Simulation summary

Within ωB97X-D3(BJ), gaseous Sn((CH3)3CNH)Cl3 is found to have a dipole moment of 3.60 D.

A Ga atom (neighbours O at 1.80, 1.80, 1.82 and 1.90 Å; nearest metal Ga at 2.82 Å; 3.75 Å from the defect) at an O vacancy (charge +2; the missing O was bonded to 4 Ga; nearest metals Ga at 2.2 Å, Ga at 2.3 Å, Ga at 3.1 Å, Ga at 3.1 Å and Ga at 3.1 Å) in amorphous In-Ga-O with In:Ga = 1:5 was studied in HSE06 ΔSCF on r2SCAN geometries (remark: not checked against measurements; a learned potential made the glass; includes a lasting rearrangement of the glass; without the cell's charged background, about 0.2 eV higher per unit of positive charge), where its Ga 2p core-level binding energy shift relative to the Ga average in the defect-free film equals -0.63 eV.

An O atom (bonded to 1 Ga and 3 Zn; 2.55 Å from the defect) (the lower in coupling of 2 such) at an O vacancy with one H 2.4 Å away (charge -1; as H on metal; the missing O was bonded to 4 Zn; the metals nearest to the vacant site are Zn at 1.6 Å, Zn at 1.6 Å, Zn at 1.8 Å, Zn at 2.3 Å and Zn at 3.2 Å) in amorphous Ga-Zn oxide (Ga:Zn = 1:5) was studied in LAK on r2SCAN geometries (remark: such values missed their lab check; a learned potential made the glass; the structure isn't a minimum in HSE06; it may ionize in a larger cell; metals trap two of the electrons, and in HSE06 such forms are almost never as stable as charge +1), where its C_Q(¹⁷O) equals 2.44 MHz.

A Zr atom (in Cl3Zr; bonded to 3 Cl, and to 3 O of the surface) of reacted ZrCl4 (split into Cl3Zr (on O) and Cl (with no bond to the surface)) on Si(111) with a full monolayer of OH in on-top sites (coverage = 0.87/nm2) was studied in PBEsol ΔSCF on r2SCAN+rVV10 geometries (remark: its lab check passed, but had no case like this; an idealized termination; its calibration, in a metal, may not carry over; other products may be lower; less sure, as electrons probably drifted into a level that the hole pulls down; less sure for a transition metal in a compound), where its Zr 3d5/2 binding energy (referenced to the vacuum level of the adsorbate-free surface, calibrated to one measured line) equals 186.50 eV.